DFT results

| Compound | Space group | Case | Theory | Remark | Result |
|---|---|---|---|---|---|
| SiC | P63mc | cleavage through a sheet of interstitial H in the (0001) plane, 4H polytype, 12.2 H per nm² or 1 per primitive cell of the plane, neutral cell, cut between atomic planes 1.89 Å apart, with Si outermost on one side and C on the other | PBEsol on rescaled r²SCAN geometries | not checked against measurements; the guests by themselves already part the crystal | maximum traction under rigid separation (estimated at the r2SCAN peak-traction opening) 0.52 GPa; relative change in maximum cleavage stress with respect to the pristine crystal, estimated at the separation where the r²SCAN traction peaks -99.1 % |
| BaTiO3 | P4mm | mode I cleavage on (100), tetragonal perovskite structure, cut between atomic planes 1.99 Å apart, with Ti and O outermost on one side and Ba and O on the other | r²SCAN+rVV10 on r²SCAN geometries | not checked against measurements; in r2SCAN the structure is unstable, or nearly so, even before it's strained | maximum traction under rigid separation (estimated at the r2SCAN peak-traction opening) 19.7 GPa |
| NaCl | Fm-3m | cleavage on the (111) plane, cut between atomic planes 1.62 Å apart, with Na outermost on one side and Cl on the other | PBEsol on rescaled r²SCAN geometries | not checked against measurements; may be of another magnetic state | maximum traction under rigid separation (estimated at the r2SCAN peak-traction opening) 11.5 GPa |